Calculated properties

At the HISS level, a Ge dangling bond (backed by two Si and one Ge) with added OH near the interface of SiO2 on relaxed Si0.5Ge0.5(001) (0.5 Å from interface 2 on the Si0.5Ge0.5 side) (remark: one site in one model; shallow levels aren't counted; a lower structure may be missing) shows an equilibrium defect charge state across the full band gap of Si0.5Ge0.5 of 0.00 e.